crystal	space group	system	theory	remark	result
La2Li3AlGe4	P-4m2	-	HSE	-	calculated VBM–CBM gap 0.00 eV
monoclinic Au₈Mg₃	C2/m	-	GGA-PBEsol	without LO-TO splitting	highest Γ-point phonon frequency 268 cm^-1
hexagonal W₄AlGeC₂	P6̄m2	-	PET-OMat-S (machine-learned potential)	without LO-TO splitting	highest Γ-point phonon frequency 582 cm^-1
hexagonal LaB₄C₄	P6̄m2	-	GGA-PBEsol	-	heat of formation -0.07 eV atom⁻¹
L12 Ni3Sn	Pm-3m	+2.4% uniaxial strain along [001], other dimensions held	PET-OMat-S (machine-learned potential)	-	energy relative to the unstrained structure 5.175 meV/atom; stress along the uniaxial loading direction (positive for tension) 5.240 GPa
tetragonal Sc₂Co₉Ga	P4/mmm	-	r²SCAN	-	volume per atom 12.4 A^3/atom
pyrochlore Bi₂Os₂O₇	-	-	GGA-PBEsol	-	heat of formation -1.13 eV atom⁻¹
cubic Sr₂VGeO₆	Fm3̄m	[001]–[110] shear strain: +2.25%	MVS	-	net magnetic moment μ 0.10 μB per atom